Computed values

[HSE] zinc-blende cadmium selenide: calculated E_g^dir = 1.601 eV; vs lab value: band gap 1.7 eV (zincblende, 300 K)
[HSE06@PBE] Li2TaNbO6 in R3, #146: calculated band gap E_g = 5.44 eV